Simulation summary

Ta₆Bi₆SrBa₂O₂₇ [Immm] / r2SCAN / ρ: 9.08 g/cm3 / energy above the lowest-energy combination of other phases: 19 meV per atom / E_coh per atom: 5.99 eV/atom
SnCuEuGe₂₄Si₃₂P₅ [P1] / r2SCAN / ρ: 3.82 g/cm3 / energy above the lowest-energy combination of other phases: 103 meV per atom / E_coh per atom: 4.18 eV/atom
PtLaGe [P6₃/mmc] / r2SCAN / ρ: 9.76 g/cm3 / energy above the lowest-energy combination of other phases: 34 meV per atom / E_coh per atom: 5.67 eV/atom / D(E_F): 1.01 per eV per atom
SnMgCaTe₃ [P3m1] / r²SCAN+rVV10 / ρ: 5.20 g/cm3 / energy above the lowest-energy combination of other phases: 49 meV per atom / E_coh per atom: 3.53 eV/atom
ordered Hf₀.₂Ti₀.₈N [I4/m] / r2SCAN / ρ: 7.33 g/cm3 / energy above the lowest-energy combination of other phases: 25 meV per atom / E_coh per atom: 6.82 eV/atom / D(E_F): 0.43 per eV per atom
Sc₂Cu₂Sr₃O₅Te₂ [I4/mmm] / r2SCAN / ρ: 5.59 g/cm3 / energy above the lowest-energy combination of other phases: 30 meV per atom / E_coh per atom: 5.40 eV/atom
TaCu₂TlS₄ [Ama2] / r2SCAN / ρ: 5.66 g/cm3 / energy above the lowest-energy combination of other phases: 0 meV per atom / E_coh per atom: 4.45 eV/atom
cubic germanium monosulfide [Fm3̄m] / r²SCAN+D4 / ρ: 4.49 g/cm3 / D(E_F): 0.003 per eV per atom [observed: GeS (amorphous): density = 3.31 g/cm³ (red-brown form, specific gravity)]